First-principles data

MgGa2P2 (space group R-3m) by PBE -> bulk modulus B_0 67 GPa
C3 Ge1 Ti4 (space group P-43m) by PET-MAD-S 1.6 (machine-learned potential) -> bulk modulus B_0 135 GPa
wurtzite zinc monoselenide (space group P6_3mc) by LDA -> bulk modulus B_0 71 GPa; vs lab value: ZnSe (zincblende, F-43m): bulk modulus 62 GPa (ultrasonic)
TiHfCN (space group P4/mmm) by PET-OMAD-S (machine-learned potential) -> bulk modulus B_0 246 GPa
Al1 Hf1 Ni6 (space group P4/mmm) by MACE-MPA-0 (machine-learned potential) -> bulk modulus B_0 174 GPa
As2Sb2SeTe5 (space group R3m) by SevenNet-0+D3(BJ) (machine-learned potential) -> bulk modulus B_0 47 GPa
Ag1 Hf1 Si2 (space group P4/nmm) by PET-OMAD-S (machine-learned potential) -> bulk modulus B_0 131 GPa
In1 O6 Sc1 Zn3 (space group R3m) by SevenNet-0 (machine-learned potential) -> bulk modulus B_0 138 GPa
As1 Cl1 La1 Tl1 (space group R3m) by PET-OMAD-S (machine-learned potential) -> bulk modulus B_0 22 GPa
TaN (tantalum(III) nitride) (space group P6_3/mmc) by PET-MAD-S 1.6 (machine-learned potential) -> bulk modulus B_0 290 GPa; vs lab value: TaN (phase not stated): bulk modulus 288 GPa
Mg3ZnO4 (space group R-3m) by PET-OMat-S+D3(BJ) (machine-learned potential) -> bulk modulus B_0 167 GPa
Bi3 S6 Sb1 (space group R3m) by SevenNet-0+D3(BJ) (machine-learned potential) -> bulk modulus B_0 37 GPa
GaS (gallium monosulfide) (space group R-3m) by r2SCAN+D3(BJ)-ATM -> bulk modulus B_0 34 GPa; vs lab value: GaS (P63/mmc): bulk modulus 37 GPa
cuprite-type argentous oxide by MACE-MPA-0 (machine-learned potential) -> bulk modulus B_0 61 GPa
Br3 F3 Sc2 (space group R3) by PBE+D3(BJ) -> bulk modulus B_0 22 GPa
dhcp aluminium (space group P6_3/mmc) by PBEsol -> bulk modulus B_0 82 GPa; vs lab value: Al (fcc, Fm-3m): bulk modulus 76 GPa (298 K, from elastic constants)